Calculated properties

| formula | space group | system | method | remark | result |
|---|---|---|---|---|---|
| WSi2 | I4/mmm, no. 139 | free-standing (110) nanofilm (thickness 0.23 nm), 1-atom-thick layer | RPBE on rescaled r²SCAN geometries | - | largest atomic moment, m_max 1.44 μB; min. on-site moment μ_min (negative if antiparallel to μ_max) -0.04 μB; net magnetic moment per 3-atom cell (sum of atomic moments) 1.36 μB |
| F_O in amorphous In-Ga-Zn-O (In:Ga:Zn = 5:1:6) | - | O site, original bond lengths 1.90 Å (Ga), 1.97 Å (Zn), 2.11 Å (In), 2.12 Å (Zn) | HISS | a learned potential made the glass; not checked against measurements; one site in one model | V_O filling energy per ½F2 (charge 0 vacant, +1 occupied, εF at the CBM, negative if energy is released) -4.94 eV; V_O filling energy per ½F2 (charge +2 vacant, +1 occupied, εF at the CBM, negative if energy is released) -4.88 eV |
| hydroxylated α-cristobalite SiO2(101) with 4.9 single silanols per nm² | - | reaction O-H* + Mn(EtCp)2 → O-Mn(EtCp)* + EtCpH (first ligand exchange), lateral cell area of 1.63 nm² | HSE06-D3(BJ)//r²SCAN+rVV10 | r2SCAN+rVV10 missed its lab check on barriers; a higher saddle may lie on the way; a spin crossing wasn't calculated; the gas's spin state is unsure | apparent barrier referenced to separated reactants -0.78 eV |
| Mo (110), bare | - | MoCl5 adsorbed on a full inhibitor layer of pentanenitrile (bound by BuCN → C5H8N* + ½ H2; 2.6 per nm²), less one molecule per cell,, slab cell with a surface area of 1.54 nm² | transition-state theory on r²SCAN+rVV10 | not checked against measurements; with estimated vibrations | molecular desorption activation energy from the local Arrhenius slope at 400 °C 5.99 eV; log10(ν_des / s⁻¹) for desorption of the intact molecule at 400 °C 18.1; decadic logarithm of the molecular desorption rate constant in s⁻¹ at 250 °C -39.7; decadic logarithm of the molecular desorption rate constant in s⁻¹ at 400 °C -26.8; decadic logarithm of the molecular desorption rate constant in s⁻¹ at 550 °C -18.6 |
| O vacancy near the amorphous HfO2/amorphous InGa3Zn2O8 interface | - | 5.0 Å deep in the a-InGa3Zn2O8 layer measured from interface 2, bonded to 2 Ga and 1 In | HISS | one site in one model; one charge is only metastable; a nearby site is lower; a lower state of another sort isn't counted; includes a wider rearrangement of the stack; not converged with the cell's size; a lower structure may be missing; the same calculation in HSE06 missed its lab check | Fermi level above the amorphous InGa3Zn2O8 VBM at which charge states +2 and +1 have equal formation energy 5.26 eV |
| wurtzite GaN co-doped with Mg (8.33% of cation sites) and Ti (8.33% of cation sites) | - | (0001) growth plane, -2% biaxial strain, disorder represented by a single quasi-random Ga40Mg4Ti4N48 supercell | r²SCAN+rVV10 | - | Q_Bader(Ga), mean 1.67 e; Q_Bader(Mg), mean 1.69 e; Q_Bader(Ti), mean 2.04 e; Q_Bader(N), mean -1.70 e |
| polar Pca2₁ phase of ZrO2 with 12.5 cat.% In and compensating vacancies on 3.12% of O sites | - | zero pressure, single Zr28In4O62 SQS realization, uniform (no nucleation or domain walls) switching via Pbcm with through-plane O displacement past the cations | r²SCAN+rVV10 | - | mean anion displacement relative to the cations 0.751 angstrom; mean effective charge of an anion over its switching displacement -2.02 e |
| reaction RhCl(PF3)2* + Al* → Rh(PF3)2* + AlCl* on the Rh(211) surface | - | - | rev-vdW-DF2 | this method missed its lab check; a bond is so stretched that an adsorbate may be little more than its pieces; the barrier may be far too high, as the path may not begin at the reactant's lowest pose; only an estimate, as no saddle converged | activation energy relative to the separately adsorbed reactants 0.39 eV |
| aqueous cleavage of the Si-N bond of Si(NHSiH3)2(OH)-NHSiH3 (a cluster model of silicon nitride) by NH2OH (by its O) | - | 3 extra explicit H2O, [etchant] = 1 M, associative pathway | LC-ωPBE-D3(BJ)/SMD//B3LYP-D4 | this method missed its lab check | G(TS3, Si-N breaking) − ΣG(isolated reactants) at 25 °C 46.3 kJ/mol; Gibbs free energy of the product complex relative to the separated reactants at 25 °C 8.1 kJ/mol |
| HfRuSi | P-62m, no. 189 | after r2SCAN structural relaxation | r²SCAN + Boltzmann transport with a constant mean free path | this method missed its lab check; so anisotropic that a polycrystal's value can lie far from the mean | apparent carrier density 1/(e·abs(⟨RH⟩)) at 295 K 1.37 ×10²² cm⁻³; Hall mobility per nm of mean free path at 295 K 2.97 cm² V⁻¹ s⁻¹ |
| glassy InGaZnO4 | - | In atom (bonded to 6 O; 3.35 Å from the defect) at an O vacancy (charge +2; the missing O was bonded to 3 In and 1 Ga; nearest metals Ga at 2.1 Å, In at 2.3 Å, In at 2.4 Å, In at 2.5 Å and Zn at 3.1 Å) | r2SCAN | such values missed their lab check, which had only other elements; a learned potential made the glass; includes a lasting rearrangement of the glass | ¹¹⁵In quadrupolar coupling constant C_Q 200 MHz; asymmetry ηQ of the quadrupole coupling tensor 0.58 |
| amorphous In2O3 | - | In atom (bonded to 6 O at 2.12 to 2.35 Å), defect-free, quenched sample 2 | LAK on r²SCAN geometries | such values missed their lab check, which had only other elements; a learned potential made the glass; the sign means little, as η is near 1 | ¹¹⁵In quadrupolar coupling constant C_Q 159 MHz |
| gaseous MoCl4(NCMe)⁻ | - | quartet, anion of: (acetonitrile)tetrachloromolybdenum | r²SCAN-D4//ωB97X-D3(BJ) | the doublet is spin-contaminated, so the true gap may differ much | doublet–quartet electronic energy gap (ED − EQ) 0.50 eV |
| O-vacancy center near the dielectric/semiconductor interface of HfO2/SiO2/s-Si0.75Ge0.25(001) (strained to Si) | - | 0.3 Å into the Si0.75Ge0.25 from interface 1, the upper (001) face of Si0.75Ge0.25 against SiO2, total charge 0, reaction: Si-Si + H2O → Si-OH + H-Si | RPBE + transition-state theory with a kT/h prefactor | one path at one site in one model; not checked against measurements | decadic logarithm of the forward rate constant in 1/s, corrected for zero-point energy, at 125 °C -23.9; decadic logarithm of the forward rate constant in 1/s, corrected for zero-point energy, at 400 °C -8.6; log10 kr (s⁻¹, ZPE-corrected, T = 125 °C) -4.8; log10 kr (s⁻¹, ZPE-corrected, T = 400 °C) 2.7 |
| wurtzite GaN with Zn on 16.7% of the cation sites and Si on 16.7% of the cation sites | - | stress-free, one quasi-random Ga32Zn8Si8N48 cell | r²SCAN+rVV10 | not checked against measurements | static dielectric constant perpendicular to c at fixed strain 9.94; static k value along c at fixed strain 10.88 |
| gaseous Al2Me6 | - | name: trimethylaluminium dimer | r²SCAN-D4//ωB97X-D3(BJ) | not checked against measurements | adiabatic EA with rearrangement of the anion 0.51 eV; anion VDE (rearranged anion structure) 2.61 eV |
| AbbA CaB-stacked parallel SnS2-on-GaSe heterobilayer | - | stacking sequence read from the bottom up, capital letters denote anions, lattice-matched by strain | rev-vdW-DF2 | not checked against measurements; sensitive to the choice of valence shells | ΔE_stack (reference: AbbA BcA) 7.16 meV per unit cell; van der Waals gap (distance between facing atomic planes) 3.086 angstrom |
| Si-Si bond cleavage in Si(SiH3)F2-SiH3 (a cluster model of silicon) by HF in aqueous solution | - | 1 further explicit water, etchant at 1 mol/L, direct path with no adduct | r²SCAN-D4/SMD//B3LYP-D4 | this method missed its lab check | overall free-energy barrier ΔG‡ (25 °C, largest climb from the reactants or any earlier minimum) 106.3 kJ/mol; common logarithm of the transition-state theory (TST) rate per bond per second in 1 molar etchant at 25 °C -5.8 |
| SiH4 adsorbed on Ge(110), with one H on each top Ge atom | - | coverage 0.74 per nm², intact | ωB97M-V//r²SCAN+rVV10 | not checked against measurements | binding energy to the surface (negative if bound) -0.19 eV |
| gas-phase protolysis Al(CH3CH(CH3)O)(CH3)2 + N2H4 → Al(NH2NH)(CH3)2 + CH3CH(CH3)OH | - | - | collision-limit rate theory on CCSD(T)//ωB97X-D3(BJ) | the same calculation in ωB97M-V missed its lab check on rates; no saddle was found, and the real rate may be far lower | base-10 logarithm of an upper limit to the limiting high-pressure rate constant k∞ in cm³ molecule⁻¹ s⁻¹ at 100 °C -15.6; base-10 logarithm of an upper limit to the limiting high-pressure rate constant k∞ in cm³ molecule⁻¹ s⁻¹ at 200 °C -14.1; base-10 logarithm of an upper limit to the limiting high-pressure rate constant k∞ in cm³ molecule⁻¹ s⁻¹ at 300 °C -13.1; base-10 logarithm of an upper limit to the limiting high-pressure rate constant k∞ in cm³ molecule⁻¹ s⁻¹ at 400 °C -12.4 |
| gas-phase reaction Ti(OMe)4(NHMe2) → Ti(OMe)4 + HNMe2 | - | - | a collision-limit estimate on ωB97M(2)//PBE0-D3(BJ) | not checked against measurements | log10 k∞ (s⁻¹), upper bound, 200 °C 12.0 |
| H2O adsorbed on fluorinated monoclinic HfO2(-111), with 18.3 F per nm² | - | coverage 0.76 per nm², intact | r²SCAN+rVV10 | not checked against measurements; the surface is metastable, as it has a lower form; a bond of the surface opens | binding energy to the surface (negative if bound) -1.18 eV |
| diamond cubic Si | - | substitutional Ni impurity, charge -2, spin 1, about C3v symmetry, nucleus: Si with 4 Si at 2.36 Å, 5.9 Å from the atom with the most spin, mean of 6 alike | DD-PBE0 on HSE06 geometries | - | Voronoi spin population of the atom 0.027 electrons |
| Cu (111), bare | - | imidazole adsorbed, slab cell with a surface area of 0.88 nm² | r²SCAN+rVV10 | - | molecular E_ads, negative for exothermic adsorption -1.03 eV |
| gas-phase reaction In(acac)3 → In(acac)2 + acac | - | acac: acetylacetonato | a collision-limit estimate on r²SCAN-D4//PBE0-D3(BJ) | not checked against measurements | log10 k∞ (s⁻¹), upper bound, 200 °C -18.2; log10 k∞ (s⁻¹), upper bound, 300 °C -11.2; log10 k∞ (s⁻¹), upper bound, 400 °C -6.3 |
| dissociation of Al(N(CH3)2)3F* into Al(N(CH3)2)3* and F* on Al-terminated γ-TiAl(110) | - | - | RPBE//rev-vdW-DF2 | - | intrinsic activation energy of the surface step, from the adsorbed reactant 0.54 eV |
| the Σ11 (332)[1-10] symmetric tilt grain boundary in CsCl-type RuAl | - | - | PBEsol | not checked against measurements | grain boundary energy 1.270 J/m² |
| Si dangling bond (backed by two Si and one O) with added Cl near the interface of La-doped HfO2/SiO2 on Si(001) | - | depth 0.4 Å in the Si, lower (001) face against SiO2, interface 4 | HSE06 | one site in one model; the site was built around H, so may be tight; a lower structure may be missing; not checked against measurements | binding energy of Cl relative to a free Cl atom (positive if bound), charge state 0 before and after binding 4.35 eV; binding energy Eb with respect to a free Cl atom (EF at the Si VBM, Eb > 0 if bound) 4.09 eV; E_bind (isolated Cl atom reference, EF = EV + Eg/2 of Si, > 0 if bound) 4.35 eV; energy required to remove Cl as a free atom with EF at the bottom of the Si conduction band 4.35 eV |
| hydrogen ingress at the Al/Rh-terminated (110) face of RhAl | - | 1.3 H/nm², most stable surface site → most stable subsurface site within the top 2.15 Å, no tunneling correction | r²SCAN+rVV10 + harmonic transition-state theory on rescaled rev-vdW-DF2 geometries and vibrations | not checked against measurements | base-10 logarithm of the rate constant in s⁻¹ at 200 °C -1.5; base-10 logarithm of the rate constant in s⁻¹ at 300 °C 1.1; base-10 logarithm of the rate constant in s⁻¹ at 400 °C 2.9 |
| the gas-phase ion-pair formation e⁻ + ZrF(OH) → ZrF⁺ + OH⁻ + e⁻ | - | - | ωB97M-V//ωB97X-D3(BJ) | not checked against measurements; a ground state's spin is unsure | thermochemical threshold at 0 K 10.46 eV |
| OSG (SiCOH) with one methyl group per three Si atoms (modeled as Si30C10O55H30) | - | one H2 molecule, static structure, most stable location in one simulation box, center-to-nearest-atom distance in undisturbed glass: 2.82 Å, shortest H···H contact: 2.76 Å | r²SCAN+rVV10 | the glass is a bond-switching model | overall charge on the molecule by Bader partitioning 0.00 e; molecular bond distance d_mol 0.746 angstrom; maximum host-atom displacement 0.05 angstrom; glass deformation energy E_def 0.00 eV |
| TiN(001)/monoclinic HfO2(010)/TiN(001) capacitor with excess oxygen (3.7 atoms/nm²) | - | O atom (bonded to 1 Mg at 1.96 Å and 2 Hf at 1.96 to 2.06 Å; bonded to the added Mg; 4.2 Å into the monoclinic HfO2(010) from the electrode's outer plane) at Mg on Hf's site (3.2 Å into the monoclinic HfO2(010) from the electrode's outer plane) in a stack | PBEsol ΔSCF on r²SCAN geometries | atoms' shifts narrowly missed their lab check; one small model of the interface; the shift's zero is unsure by a few tenths of an eV | BE(O 1s) − mean BE(O 1s in defect-free monoclinic HfO2(010), 3–5.5 Å from the metal) -0.73 eV; O 1s binding-energy shift excluding final-state screening, referenced to the average 3 to 5.5 Å from the metal in monoclinic HfO2(010) without the defect -0.90 eV; total minus initial-state O 1s binding-energy shift, both referenced to the average 3–5.5 Å from the metal in monoclinic HfO2(010) without the defect 0.17 eV |